Computed values

monoclinic Ga2O3, N_O-H_i complex, charge +1, spin 1/2, on the O site with 3 Ga at a mean 1.87 Å, about C1 symmetry, nucleus: Ga with 4 O at 1.81 to 1.88 Å, 3.4 Å from the atom with the most spin by HSE (remark: this charge is never the stable one) => ⁶⁹Ga quadrupolar coupling constant C_Q -24.0 MHz, quadrupole asymmetry parameter 0.85, Voronoi atomic spin population ρ -0.001 electrons, p-orbital spin population in the atom's PAW sphere -0.001 electrons
hexagonal GaN, Sb_Ga center, charge +1, spin 1/2, about C3v symmetry, nucleus: Ga with 4 N at 1.95 Å, 3.05 Å from the atom with the most spin by r2SCAN on HSE06 geometries => ⁶⁹Ga quadrupolar coupling constant C_Q 1.60 MHz, Voronoi atomic spin population ρ 0.002 electrons
monoclinic ZnGaInO4 (P2/m), V_Zn center, Ga and Zn ordered in rows, charge +1, spin 1/2, about C1 symmetry, nucleus: Ga with 5 O at 1.86 to 2.07 Å, 2.88 Å from the atom with the most spin by DD-PBE0 on HSE06 geometries (remark: the state is in doubt) => ⁶⁹Ga quadrupolar coupling constant C_Q 31.1 MHz, Voronoi atomic spin population ρ -0.001 electrons